[r2SCAN+U] Ba3FeTa2O9 (C2/m, no. 12): E_above_hull = 0.0 meV atom⁻¹, volumetric mass density = 7.77 g/cm3, formation energy with SOC = -3.180 eV per atom
[r²SCAN] barite-type BaSeO4: E_above_hull = 0.0 meV atom⁻¹, atomization energy per atom = 4.53 eV per atom, volumetric mass density = 4.90 g/cm3